Computed values

Co2FePaO6 (space group R3)
functional: r2SCAN+U
ab-plane hole mass: 8.3 mₑ
hole eff. mass (c direction): 7.7 mₑ